Calculated properties

Within PET-OMAD-S (machine-learned potential), a Sb-on-Ti substitution (Sb_Ti) in HfTiSe3Te (space group P21/m) (substitution level 1/4) (remark: doubtful: it includes the strain energy of another functional's geometry) is found to have a substitution energy of 2.71 eV.
the Sc3C(11-20) surface (space group R-3m) (film thickness 6.5 Å) was studied in DFT-r2SCAN, where its nearest-neighbor distance averaged over all atoms equals 2.353 angstrom, its z_max − z_min of the slab's atomic positions equals 4.943 angstrom and its minimum nearest-neighbour distance equals 2.095 angstrom.
the In3BAs2Sb2(010) surface (space group Cm) (film thickness 6.3 Å) was studied in DFT-PBEsol, where its surface energy σ equals 0.52 J m-2.
W substituting for Nb (site 1 of 2) in Nb4ZnAlC2 (space group P-6m2) (1 in 16) was studied in TM (remark: doubtful: it includes the strain energy of another functional's geometry), where its substitution energy equals 1.03 eV.